SrLa₆Te₈ (Fm3̄m)
functional: HSE06
calculated bandgap: 0.00 eV

PbUV₂O₉ (P2₁/c)
functional: HSE06
calculated bandgap: 3.95 eV

CoPO₄ (cobalt(III) phosphate) (P2₁/c)
functional: HSE06
calculated bandgap: 3.00 eV

NaAgMoO₄ (Pnma)
functional: HSE06
calculated bandgap: 3.92 eV

Cu₆OF₁₁ (P1)
functional: HSE06
calculated bandgap: 2.05 eV

K₂SnCl₂F₄ (I4/mmm)
functional: HSE06
calculated bandgap: 6.12 eV

C₁₃H₁₂N₂O₂ (P2₁)
functional: r2SCAN+rVV10
calculated bandgap: 1.60 eV

C10H14CoN8O2 (P-1)
functional: HSE06
calculated bandgap: 4.35 eV